DFT results

crystal & symmetry & method & remark & result \\
\hline
tetragonal PrCoSi & P4/nmm & r2SCAN & With all its spins parallel, the crystal lies 9.2 meV per spin above this order in r2SCAN, which is far less than in the model. So its spins don't follow the model, and none of these values can be relied on & mean spins with what they induce (Co) 0.50 μB \\
monoclinic MnHCl₄ & C2/c & r2SCAN+U+rVV10 & - & mean spins with what they induce (Mn) 4 μB \\
C8H9F8N4NiSb & P4/nmm & r2SCAN+rVV10 & - & mean spins with what they induce (Ni) 2 μB \\
CrZn5 & Cmmm & r2SCAN & - & mean spins with what they induce (Cr) 3.35 μB \\
tetragonal ScNi₂Ir & P4/mmm & r2SCAN & - & mean spins with what they induce (Ni) 0.49 μB \\
orthorhombic MgCd₂MnTe₄ & Pmm2 & r2SCAN & - & mean spins with what they induce (Mn) 4.94 μB \\
V2Ni8B & Immm & r2SCAN & - & mean spins with what they induce (V) 0.18 μB \\
orthorhombic Ag₃CrF₇ & Cmmm & r2SCAN & - & mean spins with what they induce (Cr) 2 μB \\
monoclinic Ca₂NbMoO₆ & P2₁/c & r2SCAN+U & - & mean spins with what they induce (Mo) 3 μB \\
Sr2FeRuO6 & Fm-3m & r2SCAN & - & mean spins with what they induce (Fe) 4.65 μB; mean spins with what they induce (Ru) 2.82 μB \\
monoclinic NaRuP₂O₇ & C2 & r2SCAN & - & mean spins with what they induce (Ru) 1 μB \\
monoclinic RuHBrCl₆ & C2 & r2SCAN+rVV10 & - & mean spins with what they induce (Ru) 2 μB \\
triclinic FeC₆H₂O₄N₂·2H₂O & P-1 & r2SCAN+rVV10 & - & mean spins with what they induce (Fe) 4 μB \\
orthorhombic TlMnCl₃ & Pnma & r2SCAN+U & - & mean spins with what they induce (Mn) 5 μB \\
rhombohedral Cr₃N₂ & R-3c & r2SCAN & - & mean spins with what they induce (Cr) 2.25 μB \\
orthorhombic NbCoNi & Cmcm & r2SCAN & - & mean spins with what they induce (Co) 1.45 μB \\
trigonal SrScIrO₆ & P312 & r2SCAN & - & mean spins with what they induce (Ir) 1.98 μB \\
monoclinic Tl₂PbRuF₈ & P2/m & r2SCAN & - & mean spins with what they induce (Ru) 2 μB \\
cubic VCrFeSi & F-43m & r2SCAN & - & mean spins with what they induce (V) 0.60 μB; mean spins with what they induce (Cr) 1.08 μB; mean spins with what they induce (Fe) 0.52 μB \\
triclinic C₁₀H₁₄F₆N₂O₄V₂ & P-1 & r2SCAN+rVV10 & - & mean spins with what they induce (V) 1 μB \\
monoclinic K₃BiNi₂O₆ & C2/m & r2SCAN+U & - & mean spins with what they induce (Ni) 2 μB \\
monoclinic La₂PdInO₆ & P2₁/c & r2SCAN & - & mean spins with what they induce (Pd) 1 μB \\
tetragonal Mg₄MnSe₅ & I-4 & r2SCAN+rVV10 & - & mean spins with what they induce (Mn) 5 μB \\
triclinic ZnFeO₃ & P-1 & r2SCAN & - & mean spins with what they induce (Fe) 3.82 μB \\
MgMnUO6 & P42nm & r2SCAN+U & - & mean spins with what they induce (Mn) 3 μB \\
AgMnSeF2 & P4/mmm & r2SCAN & - & mean spins with what they induce (Mn) 4.39 μB \\
Cs2RbHgF6 & Fm-3m & r2SCAN & - & mean spins with what they induce (Hg) 0.99 μB \\
Fr4VS4 & P42/nmc & r2SCAN+rVV10 & - & mean spins with what they induce (V) 1 μB \\
orthorhombic TlNiPdF₅ & Imma & r2SCAN+U & - & mean spins with what they induce (Ni) 2 μB \\
monoclinic FeAs₂O₆ & C2/m & r2SCAN+U & - & mean spins with what they induce (Fe) 4 μB \\
ScTi & Pbcm & r2SCAN & With all its spins parallel, the crystal lies 20 meV per spin above this order in r2SCAN, which is far less than in the model. So its spins don't follow the model, and none of these values can be relied on & mean spins with what they induce (Ti) 0.49 μB \\
tetragonal Ba₂CuHgO₄ & P4/mmm & r2SCAN & - & mean spins with what they induce (Cu) 0.58 μB \\